Computed values

VRu3Si2 [P4/mmm] by DFT (r2SCAN) → g(EF) 0.36 per eV per atom
Ce3N2Te2 [C2/m] by DFT (r2SCAN) → g(EF) 1.58 per eV per atom
Ta6Mn7 [R-3m] by DFT (r2SCAN) → g(EF) 0.83 per eV per atom
BaMo6Se6 [P-6] by DFT (r2SCAN) → g(EF) 0.039 per eV per atom
Sr2Ag3Ga4Al [P-4m2] by DFT (r2SCAN) → g(EF) 0.41 per eV per atom
Y3Al2Si4 [C2/m] by DFT (r2SCAN) → g(EF) 0.38 per eV per atom
Ta6Mo5Fe [Immm] by DFT (r2SCAN) → g(EF) 0.56 per eV per atom
BaRhIn [C2/m] by DFT (r2SCAN) → g(EF) 0.60 per eV per atom
Ta6VPt [Pm-3] by DFT (r2SCAN) → g(EF) 0.82 per eV per atom
V2MoPt [P4/mmm] by DFT (r2SCAN) → g(EF) 0.89 per eV per atom
Ba4FeIr2O10 [Cmc21] by r2SCAN+U → g(EF) 0.23 per eV per atom
NaBa3PdO6 [R-3c] by DFT (r2SCAN) → g(EF) 0.60 per eV per atom
Ti5VC3 [Cmmm] by DFT (r2SCAN) → g(EF) 0.56 per eV per atom
Sr2RhAg2 [C2/m] by DFT (r2SCAN) → g(EF) 0.41 per eV per atom
Ag4InGa [C2/m] by DFT (r2SCAN) → g(EF) 0.29 per eV per atom
NiIrCl6 [P-31c] by r2SCAN+U+rVV10 → g(EF) 0.64 per eV per atom
Pt2Au7 [P-62m] by DFT (r2SCAN) → g(EF) 0.36 per eV per atom
Mo2CoRh5 [Amm2] by DFT (r2SCAN) → g(EF) 0.70 per eV per atom
A15 Mo3Ir by DFT (r2SCAN) → g(EF) 1.10 per eV per atom
ZrPt5Al [P4/mmm] by DFT (r2SCAN) → g(EF) 0.27 per eV per atom
Nb3Fe [P2_1/m] by DFT (r2SCAN) → g(EF) 0.74 per eV per atom
AuSb2As [R-3m] by DFT (r2SCAN) → g(EF) 0.43 per eV per atom
BaSn2Bi2 [R-3m] by r2SCAN+rVV10 → g(EF) 0.026 per eV per atom
TiPdB [Cmcm] by DFT (r2SCAN) → g(EF) 0.46 per eV per atom
BaCuSb2 [Cmcm] by r2SCAN+rVV10 → g(EF) 0.28 per eV per atom
La6Ir2Se3S [C2/m] by r2SCAN+rVV10 → g(EF) 0.57 per eV per atom
Ti2NiZn3 [P6/mmm] by DFT (r2SCAN) → g(EF) 0.60 per eV per atom
Y3ScC2Te2 [P3m1] by DFT (r2SCAN) → g(EF) 0.12 per eV per atom
Ca8Pd5Au [I-4] by DFT (r2SCAN) → g(EF) 0.42 per eV per atom
ScV2Ru5B2 [Cmmm] by DFT (r2SCAN) → g(EF) 0.51 per eV per atom
RuSnSb6 [C2/m] by r2SCAN+rVV10 → g(EF) 0.30 per eV per atom
V2TeSe3 [Pm] by r2SCAN+rVV10 → g(EF) 0.40 per eV per atom